PET-OMat-S (machine-learned potential) predicts that Fe2BiSbO8 in Immm (remark: not the ground state) has a bulk modulus of 162 GPa.

r²SCAN predicts that a Zr3InC(100) slab in C2/m (t_film = 9.7 Å) has a surface energy of 1.73 J/m2.

BEEF-vdW gives AgAuCu12Ga2 in Imm2 a density of states within about 0.4 eV of the Fermi level of 0.270 states/eV per atom.

PBEsol predicts that a neutral Te-on-Zn antisite in Cd3ZnSe2Te2 in Amm2 (32-atom cell) has a net spin moment of the cell of 1.994 μB and a largest spin moment on one atom of 0.597 μB.

N12-SX gives MgSb2F8 in C2/m a calculated band gap of 6.26 eV.

r²SCAN gives CaInBr3 in Cmcm a volume of 32.8 Å³/atom.

HSE06 gives a neutral Ti-site vacancy (site 2 of 3) in Ti5Hf2C2N5 in C2/m (42-atom cell, μi = μi(pure element)) (remark: doubtful: it includes the strain energy of another functional's geometry) a defect formation energy of 3.90 eV.

r²SCAN predicts that a Sb dopant on an Al site (next to 7 Al and 5 Mn) in gamma2-Mn5Al8 in R3m (on 1 of 16 sublattice sites) has a substitution energy of 0.99 eV.

r2SCAN+D3(BJ) gives neutral Sn on the Se site (site 3 of 4) in TiSn2TaSe8 in C2/m (supercell of 24 atoms) a mean outward shift of the defect site's first shell of neighbours of 0.100 Å and a largest shift of a host atom of 0.719 Å.

r2SCAN+SOC gives a Hf4AuSnN2(11-20) slab in P-6m2 (t_film = 4.8 Å) (remark: doubtful: it includes the strain energy of another functional's geometry) a surface energy of 1.75 J/m2.

HSE06 predicts that Ti8Nb2C7N in Cc (far pair) has a density of states within about 0.4 eV of the Fermi level of 0.280 states/eV per atom.

HSE06 gives a wolframite-type GaNbO4(001) slab (t_film = 12.4 Å) a mean distance to the nearest neighbour of 1.888 Å, a distance between the film's outermost nuclei of 11.52 Å and a shortest distance between two atoms of 1.798 Å.